DFT results

[r2SCAN+rVV10] amorphous Si59N36C5 at 2.618 g/cm³ (remark: a learned potential made the glass; this method failed its lab check; its conductivities tend to be low): κAF(300 K) = 0.969 W/(m·K), thermal diffusivity (300 K) = 0.512 mm²/s
[r2SCAN+rVV10] a-Se72As28 (remark: a learned potential made the glass; this method failed its lab check; its conductivities tend to be low): κAF(300 K) = 0.141 W/(m·K), thermal diffusivity (300 K) = 0.107 mm²/s
[r2SCAN+rVV10] amorphous B64N29H7 at 3.092 g/cm³ (remark: a learned potential made the glass; the glass is under strong stress; this method failed its lab check; its conductivities tend to be low): κAF(300 K) = 2.24 W/(m·K), thermal diffusivity (300 K) = 0.863 mm²/s
[r2SCAN+rVV10] amorphous H40Si37B18C5 at 1.777 g/cm³ (remark: a learned potential made the glass; the alloy has partly unmixed; this method failed its lab check; its conductivities tend to be low): κAF(300 K) = 0.441 W/(m·K), thermal diffusivity (300 K) = 0.247 mm²/s
[r2SCAN+rVV10] a-TiO2–Ta2O5 (75 mol% TiO2, 25 mol% Ta2O5) (remark: a learned potential made the glass; this method failed its lab check; its conductivities tend to be low): κAF(300 K) = 0.865 W/(m·K), thermal diffusivity (300 K) = 0.357 mm²/s
[r2SCAN+rVV10] amorphous Sb5Se72Te23 (remark: a learned potential made the glass; this method failed its lab check; its conductivities tend to be low): κAF(300 K) = 0.139 W/(m·K), thermal diffusivity (300 K) = 0.110 mm²/s
[r2SCAN+rVV10] a-Al2O3-P2O5 (molar ratio 80:20) (remark: a learned potential made the glass; this method failed its lab check; its conductivities tend to be low): κAF(300 K) = 1.12 W/(m·K), thermal diffusivity (300 K) = 0.515 mm²/s
[r2SCAN+rVV10] a-ZnO–In2O3–SnO2–Ga2O3 (57.1 mol% ZnO, 16.1 mol% In2O3, 18.6 mol% SnO2, 8.1 mol% Ga2O3) (remark: a learned potential made the glass; this method failed its lab check; its conductivities tend to be low): κAF(300 K) = 0.825 W/(m·K), thermal diffusivity (300 K) = 0.311 mm²/s
[r2SCAN+rVV10] amorphous ZrO2-doped HfO2 (15 mol% ZrO2) (remark: a learned potential made the glass; this method failed its lab check; its conductivities tend to be low): κAF(300 K) = 0.894 W/(m·K), thermal diffusivity (300 K) = 0.348 mm²/s
[r2SCAN+rVV10] a-SnO2–In2O3–Ga2O3–ZnO (50.3 mol% SnO2, 15.5 mol% In2O3, 13.5 mol% Ga2O3, 20.6 mol% ZnO) (remark: a learned potential made the glass; this method failed its lab check; its conductivities tend to be low): κAF(300 K) = 0.799 W/(m·K), thermal diffusivity (300 K) = 0.318 mm²/s
[r2SCAN+rVV10] a-Si39S36Ge25 (remark: a learned potential made the glass; this method failed its lab check; its conductivities tend to be low): κAF(300 K) = 0.320 W/(m·K), thermal diffusivity (300 K) = 0.205 mm²/s
[r2SCAN+rVV10] a-Al2O3-SiO2 (molar ratio 81.8:18.2) (remark: a learned potential made the glass; this method failed its lab check; its conductivities tend to be low): κAF(300 K) = 1.49 W/(m·K), thermal diffusivity (300 K) = 0.612 mm²/s
[r2SCAN+rVV10] a-Te50Ge35Se15 (remark: a learned potential made the glass; this method failed its lab check; its conductivities tend to be low): κAF(300 K) = 0.142 W/(m·K), thermal diffusivity (300 K) = 0.115 mm²/s
[r2SCAN+rVV10] amorphous Pb50Ba40Bi10 oxide (remark: a learned potential made the glass; this method failed its lab check; its conductivities tend to be low): κAF(300 K) = 0.334 W/(m·K), thermal diffusivity (300 K) = 0.207 mm²/s
[r2SCAN+rVV10] a-Ta2O5–HfO2–Al2O3–Nb2O5 (38.1 mol% Ta2O5, 41.3 mol% HfO2, 11.9 mol% Al2O3, 8.7 mol% Nb2O5) (remark: a learned potential made the glass; this method failed its lab check; its conductivities tend to be low): κAF(300 K) = 0.702 W/(m·K), thermal diffusivity (300 K) = 0.311 mm²/s
[r2SCAN+rVV10] a-Hf0.72Sr0.28O1.29N0.28 (remark: a learned potential made the glass; this method failed its lab check; its conductivities tend to be low): κAF(300 K) = 0.712 W/(m·K), thermal diffusivity (300 K) = 0.313 mm²/s
[r2SCAN+rVV10] a-SiO2–Na2O (78.8 mol% SiO2, 21.2 mol% Na2O) (remark: a learned potential made the glass; this method failed its lab check; its conductivities tend to be low): κAF(300 K) = 0.800 W/(m·K), thermal diffusivity (300 K) = 0.425 mm²/s
[r2SCAN+rVV10] a-Ta2O5-Bi2O3 (molar ratio 83:17) (remark: a learned potential made the glass; this method failed its lab check; its conductivities tend to be low): κAF(300 K) = 0.630 W/(m·K), thermal diffusivity (300 K) = 0.290 mm²/s
[r2SCAN+rVV10] a-SnO2–Ga2O3–ZnO (65.4 mol% SnO2, 23.5 mol% Ga2O3, 11.1 mol% ZnO) (remark: a learned potential made the glass; this method failed its lab check; its conductivities tend to be low): κAF(300 K) = 0.852 W/(m·K), thermal diffusivity (300 K) = 0.333 mm²/s
[r2SCAN+rVV10] a-Ta2O5-ZrO2-SiO2 (molar ratio 69.5:16.9:13.6) (remark: a learned potential made the glass; this method failed its lab check; its conductivities tend to be low): κAF(300 K) = 0.645 W/(m·K), thermal diffusivity (300 K) = 0.300 mm²/s
[r2SCAN+rVV10] a-Al2O3-HfO2-Ta2O5 (molar ratio 67.2:27.6:5.2) (remark: a learned potential made the glass; this method failed its lab check; its conductivities tend to be low): κAF(300 K) = 1.14 W/(m·K), thermal diffusivity (300 K) = 0.450 mm²/s
[r2SCAN+rVV10] amorphous Si95H5 at 2.381 g/cm³ (remark: a learned potential made the glass; this method failed its lab check; its conductivities tend to be low): κAF(300 K) = 0.774 W/(m·K), thermal diffusivity (300 K) = 0.445 mm²/s
[r2SCAN+rVV10] a-SiO2–ZnO–SrO (58 mol% SiO2, 33 mol% ZnO, 9 mol% SrO) (remark: a learned potential made the glass; this method failed its lab check; its conductivities tend to be low): κAF(300 K) = 0.639 W/(m·K), thermal diffusivity (300 K) = 0.321 mm²/s
[r2SCAN+rVV10] a-(TeO2)0.8(Li2O)0.1(Nb2O5)0.1 (remark: a learned potential made the glass; this method failed its lab check; its conductivities tend to be low): κAF(300 K) = 0.535 W/(m·K), thermal diffusivity (300 K) = 0.255 mm²/s
[r2SCAN+rVV10] amorphous Ge17Si15As8Se60 (remark: a learned potential made the glass; this method failed its lab check; its conductivities tend to be low): κAF(300 K) = 0.156 W/(m·K), thermal diffusivity (300 K) = 0.122 mm²/s
[r2SCAN+rVV10] a-Al2O3–SiO2–Li2O (47.6 mol% Al2O3, 38.7 mol% SiO2, 13.7 mol% Li2O) (remark: a learned potential made the glass; this method failed its lab check; its conductivities tend to be low): κAF(300 K) = 1.22 W/(m·K), thermal diffusivity (300 K) = 0.536 mm²/s
[r2SCAN+rVV10] a-Se48Te29Ge23 (remark: a learned potential made the glass; this method failed its lab check; its conductivities tend to be low): κAF(300 K) = 0.123 W/(m·K), thermal diffusivity (300 K) = 0.102 mm²/s
[r2SCAN+rVV10] a-SiO2–CaO–MgO (55 mol% SiO2, 36 mol% CaO, 9 mol% MgO) (remark: a learned potential made the glass; this method failed its lab check; its conductivities tend to be low): κAF(300 K) = 0.831 W/(m·K), thermal diffusivity (300 K) = 0.407 mm²/s
[r2SCAN+rVV10] amorphous In16Se73S11 (remark: a learned potential made the glass; this method failed its lab check; its conductivities tend to be low): κAF(300 K) = 0.151 W/(m·K), thermal diffusivity (300 K) = 0.111 mm²/s
[r2SCAN+rVV10] a-Al0.73La0.27O0.64N0.57 (remark: a learned potential made the glass; this method failed its lab check; its conductivities tend to be low): κAF(300 K) = 0.900 W/(m·K), thermal diffusivity (300 K) = 0.415 mm²/s
[r2SCAN+rVV10] a-Te33S26Se26As15 (remark: a learned potential made the glass; this method failed its lab check; its conductivities tend to be low): κAF(300 K) = 0.138 W/(m·K), thermal diffusivity (300 K) = 0.108 mm²/s
[r2SCAN+rVV10] a-PbO–BaO–Bi2O3 (54.1 mol% PbO, 37.8 mol% BaO, 8.1 mol% Bi2O3) (remark: a learned potential made the glass; this method failed its lab check; its conductivities tend to be low): κAF(300 K) = 0.326 W/(m·K), thermal diffusivity (300 K) = 0.200 mm²/s